Calculated properties

| compound | symmetry | system | method | V/N [Å³ per atom] |
|---|---|---|---|---|
| AlRuO4 | P-421m | - | r2SCAN meta-GGA | 10 |
| Y$_2$BaS$_4$ | #115 | - | r2SCAN+rVV10 | 24 |
| IrInO | #147 | - | r2SCAN meta-GGA | 15 |
| Zn$_2$OTe | #1 | - | r2SCAN+rVV10 | 20 |
| HfGe5 | Cmcm | no spin | r2SCAN meta-GGA | 20 |
| NaV4O8 | P41 | - | r2SCAN+U | 11 |
| RuCu$_2$O$_5$ | #9 | - | r2SCAN meta-GGA | 10 |
| Sn$_3$LaSi$_3$ | #147 | - | r2SCAN meta-GGA | 24 |
| BiMg$_2$ | #164 | - | r2SCAN meta-GGA | 32 |
| SnIn$_2$O$_5$ | #2 | treated as non-magnetic | r2SCAN+rVV10 | 12 |
| Ti$_4$InN$_5$ | #87 | - | r2SCAN meta-GGA | 10 |
| ScNi2Al2Si | P6/mmm | - | r2SCAN meta-GGA | 14 |